{"compound": "W2C", "space_group": "Pbcn", "method": "r2SCAN meta-GGA", "total magnetic moment per atom [Bohr magnetons per atom]": 0.0}